Calculated properties

NaAuRe$_{2}$O$_{8}$ [I$\bar{4}$], under an applied pressure of 6 GPa; HSE06@PBE; calculated band gap: 2.32 eV
Pt4SiGe3 [Pm], +3% biaxial strain in the (100) plane; optB88-vdW; density of states within about 0.2 eV of the Fermi level: 0.376 states/eV per atom; energy relative to the unstrained cell: 14.95 meV/atom; mean in-plane stress, positive in tension: 4.311 GPa